Computed values

With HSE06 hybrid DFT, we obtain for Fe$_{5}$Al$_{4}$Si [P4/mmm] (remark: doubtful: the cell isn't fully relaxed) a net spin moment of 1.14 μB/atom.
Calculations on Cu$_{2}$Ag$_{2}$Zn [I4/mmm] (same cell size and shape as Pd$_{2}$Ag$_{2}$Zn) with LAK yield a theoretical band-gap energy of 0.00 eV.
Calculations on NbCo$_{5}$ [Cmmm] (same cell size and shape as NbIr$_{5}$) with GGA-PBEsol (remark: without LO-TO splitting) yield a highest-frequency Γ mode without LO–TO splitting of 161 cm-1.
With r2SCAN meta-GGA, we obtain for K$_{2}$CaSnGeS$_{4}$ [Cm] an electron effective mass m* of 0.45 m_0.
With MACE-MPA-0 (machine-learned potential), we obtain for LaIrSiC [P4/nmm] an E$_{form}$ of -0.65 eV per atom.
With PET-MAD-S 1.6 (machine-learned potential), we obtain for ScAuS$_{2}$ [P3m1] (remark: without LO-TO splitting) a highest-frequency Γ mode without LO–TO splitting of 370 cm-1.
Calculations on Sn$_{3}$Ge$_{3}$Se$_{2}$Te$_{4}$ [Cm] (at p = 6 GPa) with rVV10 yield an average volume per atom of 26.5 A^3/atom.
With HSE06 hybrid DFT, we obtain for Sn3Pb3Si2 [P3m1] (-0.5% biaxial strain in the (0001) plane) an average DOS within approximately ±0.2 eV of the Fermi level of 0.165 states/eV per atom, an elastic strain energy of 0.538 meV atom⁻¹ and an average in-plane stress (tensile positive) of -0.479 GPa.